First-principles data

Crystal & Symmetry & Theory & Net moment [μB/atom] \\
\hline
RbCoOBr$_2$ & Pbcm & r2SCAN+rVV10 & 0.00 \\
LiLa(CO3)2 & C2/c & r²SCAN & 0.00 \\
Sr$_2$MnO$_3$Cl & P4/nmm & GGA-PBE & 0.57 \\
VW$_2$CP & Cmcm & r²SCAN & 0.00 \\